According to r2SCAN+U shifted to the HSE06 gap, SrFe2(PO4)2 [P2_1/c, no. 14] has an onset of direct absorption at 1 per μm of 4.41 eV, a calculated onset above band gap of 0.39 eV, an onset of direct absorption at 10 per μm of 6.11 eV, a direct absorption at 589 nm of 0.00 per μm and an efficiency of an ideal solar cell 0.5 μm thick by direct absorption of 0.0 %.
According to DFT-r2SCAN, In [Cmce] has a nearest neighbours (In–In) of 2.86 Å.
At the DFT-r2SCAN level, Ba6SnGe2 [Immm, no. 71] shows an electrons per atom (filled shells, Ge 4s) of 1.7, a band centre from the valence band top (filled shells, Ge 4s) of -7.24 eV, an electrons per atom (filled shells, Ge 4p) of 4.0 and a band centre from the valence band top (filled shells, Ge 4p) of -1.08 eV.
At the DFT-r2SCAN level, NiAuZn [I4mm, no. 107] shows a resistivity times mean free path along worst axis of 10.4 ×10⁻¹⁶ Ω m².
At the DFT-r2SCAN level, Zr3CuO [Cmcm, no. 63] shows a volume of 16.4 Å³ per atom.
According to DFT-r2SCAN, Sr2Ir4InSn3 [P-4m2, no. 115] has a reflectance (450 nm) of 50 %, a reflectance (550 nm) of 56 %, a reflectance (633 nm) of 56 % and a reflectance (650 nm) of 57 %.
According to DFT-HSE06, CuGa2SeS3 [P1, no. 1] has a calculated least direct gap of 0.73 eV.
According to DFT-r2SCAN, Zr3Ru2Ir [P4/mmm] has a mean Bader charge (Zr) of 1.61 e, a mean Bader charge (Ru) of -1.51 e and a mean Bader charge (Ir) of -1.80 e.
At the DFT-r2SCAN level, YCuGa [P-6m2, no. 187] shows a plasma frequency of 4.80 eV, a rms Fermi velocity of 5.77 ×10⁵ m/s, a resistivity times mean free path of 13.2 ×10⁻¹⁶ Ω m², a lowest plasma frequency of 3.88 eV, a highest plasma frequency of 6.25 eV and a resistivity times mean free path along best axis of 7.38 ×10⁻¹⁶ Ω m².
According to DFT-HSE06, Rb2ZnAsH [P2_1/m, no. 11] has a calculated least direct gap of 2.40 eV and a calculated band gap with spin-orbit coupling of 2.32 eV.
At the DFT-r2SCAN level, ScIr3Si7 [R-3c] (remark: metallic, and in good metals electrons carry most of the heat) shows a bulk over shear modulus of 1.53, a longitudinal sound speed of 6.61 km/s, a transverse sound speed of 3.91 km/s, a mean sound speed of 4.33 km/s, a Debye temperature of 525 K and a minimum lattice thermal conductivity of 1.3 W/(m K).
According to r2SCAN+U, Cu2Fe3V(PO4)6 [P1, no. 1] has an elastic constant (C11) of 174 GPa, an elastic constant (C12) of 117 GPa, an elastic constant (C13) of 83.9 GPa, an elastic constant (C22) of 201 GPa, an elastic constant (C23) of 95.7 GPa and an elastic constant (C33) of 190 GPa.